one zinc atom incorporated on the cobalt sublattice of CoSi at 4.3 Å below the Co/Si-terminated (100) face by RPBE on rescaled rev-vdW-DF2 geometries (remark: the same calculation in rev-vdW-DF2 missed its lab check on pure metals; the clean slab may be magnetic) => substitution energy ΔE_sub (Zn source: solid Zn, Co sink: bulk ferromagnetic Co) 2.03 eV
Si-terminated tetragonal WSi2(112) with Br substituted for one first-layer Si atom, off-site relaxation of Br by RPBE on rescaled rev-vdW-DF2 geometries (remark: the same calculation in rev-vdW-DF2 missed its lab check on pure metals) => substitution energy ΔE_sub (Br source: HBr gas minus 0.5 H2, Si sink: solid Si) -0.21 eV, segregation energy relative to the equivalent site 4.4 Å below the surface (negative if this site is favored) -4.90 eV
aluminum substituted for one nickel atom 4.3 Å beneath the aluminum-terminated (100) surface of NiAl by r²SCAN+rVV10 on rescaled rev-vdW-DF2 geometries (remark: the same calculation in rev-vdW-DF2 missed its lab check on pure metals; the clean slab may be magnetic) => substitution energy ΔE_sub (Al source: solid Al, Ni sink: bulk ferromagnetic Ni) 1.77 eV
Al in place of one Cu atom 3.5 Å below the Al-terminated θ-CuAl2(001) surface by RPBE on rescaled rev-vdW-DF2 geometries (remark: the same calculation in rev-vdW-DF2 missed its lab check on pure metals) => Al-for-Cu substitution energy vs. solid aluminum and copper 0.83 eV
single N-for-Mo substitution 3.1 Å under the terminating Si plane of tetragonal MoSi2(112), off-site relaxation of N by r²SCAN+rVV10 on rescaled rev-vdW-DF2 geometries (remark: the same calculation in rev-vdW-DF2 missed its lab check on pure metals) => substitution energy of N for Mo (N referenced to gas-phase NH3 minus 3/2 H2, Mo to solid Mo) 4.03 eV, segregation energy relative to the equivalent site 5.0 Å below the surface (negative if this site is favored) -1.28 eV
B in place of one Si atom 5.1 Å below the Si-terminated C49-TiSi2(021) surface, axes a < c < b by rev-vdW-DF2 (remark: this method missed its lab check on pure metals; the real surface would probably be partly covered by its own adatoms) => substitution energy of B for Si (B referenced to gas-phase BH3 minus 3/2 H2, Si to solid Si) 0.23 eV
Mg in place of one Ru atom 2.1 Å below the Ru(0001) surface by BEEF-vdW on rescaled rev-vdW-DF2 geometries (remark: the same calculation in rev-vdW-DF2 missed its lab check on pure metals) => Mg-for-Ru substitution energy vs. solid magnesium and ruthenium 0.43 eV, segregation energy relative to the equivalent site 4.2 Å below the surface (negative if this site is favored) -0.14 eV
single tungsten solute atom on a substitutional site 3.0 Å below the (100) surface of molybdenum by BEEF-vdW on rescaled rev-vdW-DF2 geometries (remark: the same calculation in rev-vdW-DF2 missed its lab check on pure metals) => W-for-Mo substitution energy vs. solid tungsten and molybdenum 0.00 eV, segregation energy relative to the equivalent site 4.6 Å below the surface (negative if this site is favored) -0.02 eV
I-substituted RuAl(100) (Al-terminated, one Al → I, site depth 2.8 Å) by r²SCAN+rVV10 on rescaled rev-vdW-DF2 geometries (remark: the same calculation in rev-vdW-DF2 missed its lab check on pure metals) => substitution energy ΔE_sub (I source: HI gas minus 0.5 H2, Al sink: solid Al) 3.79 eV, segregation energy relative to the equivalent site 5.8 Å below the surface (negative if this site is favored) 0.55 eV
O-substituted IrSi(011) (Si-terminated, one Si → O, site depth 2.7 Å), axis convention b < a < c, O relaxes away from the substitutional site by r²SCAN+rVV10 on rescaled rev-vdW-DF2 geometries (remark: the same calculation in rev-vdW-DF2 missed its lab check on pure metals) => substitutional formation energy E_f (μ_O from gaseous H2O minus H2, μ_Si from bulk solid Si) 5.30 eV, segregation energy relative to the equivalent site 4.5 Å below the surface (negative if this site is favored) 0.27 eV
Ta in place of one Nb atom 2.2 Å below the Nb(110) surface by RPBE on rescaled rev-vdW-DF2 geometries (remark: the same calculation in rev-vdW-DF2 missed its lab check on pure metals) => Ta-for-Nb substitution energy vs. solid tantalum and niobium -0.04 eV, segregation energy relative to the equivalent site 4.6 Å below the surface (negative if this site is favored) -0.02 eV
In on W's site in amorphous WN, mean over sites by PBEsol on r²SCAN geometries (remark: not checked against measurements; a learned potential made the glass) => substitution energy relative to bulk In and bulk W 2.33 eV